Calculated properties

1. Ti4AuGaC2 (11-20) (P-6m2, No. 187), 7.6 Å thick: MACE-MPA-0 (machine-learned potential) surface energy 2.1 J/m2
2. Ba2PdSe (11-20) (R-3m, No. 166), 9.1 Å thick: DFT (PBEsol) surface energy 0.6 J/m2
3. La2RuSi (11-20) (R3m, No. 160), 10.4 Å thick: optB88-vdW (remark: doubtful: it includes the strain energy of another functional's geometry) surface energy 1.1 J/m2
4. Sc2PtSn (010) (P2_1/m, No. 11), 4.4 Å thick: DFT (r2SCAN) surface energy 1.3 J/m2